Simulation summary

formula	space group	case	method	remark	result
chromium carbide (Cr6C)	C2/m, #12	-	DFT-r2SCAN	-	energy of formation 0.22 eV per atom
YAlB2O6	C2/c, #15	-	AFQMC on the volume (with the RPA's size correction)	-	volume by AFQMC 8.61 Å³ per atom; correction by AFQMC to the volume -0.1 %; bulk modulus by AFQMC 228 GPa
magnesium cobalt oxide (Mg2CoO4)	P4_122, #91	-	r2SCAN+U	without LO-TO splitting	top optical phonon 700 cm⁻¹
Zn3Fe2SiS8	P-4, #81	-	DFT-r2SCAN	-	shear modulus 27 GPa; Young's modulus 67 GPa
manganese gallium germanide (Mn2GaGe)	I4mm, #107	-	DFT-r2SCAN	-	energy of formation -0.11 eV per atom
magnesium vanadium oxide (Mg3V2O5)	C2/m, #12	double counting: following, kelvin: 600	r2SCAN+DMFT at 600 K, paramagnetic	-	paramagnet's gap by DMFT 3.2 eV; paramagnet's largest lasting local moment along one axis by DMFT 2.90 μB; largest instantaneous local moment along one axis by DMFT 2.97 μB
ScFe2GeC	Cmcm	-	DFT-PBEsol	-	volume 12.4 Å³ per atom
AgCu2SbO4	Pm, #6	-	r2SCAN+rVV10	-	largest atomic moment 0.64 μB; magnetisation 0.00 T; size of the spin polarisation at Fermi level 0.00 %; lead of parallel spins over the best other order -29 meV per magnetic atom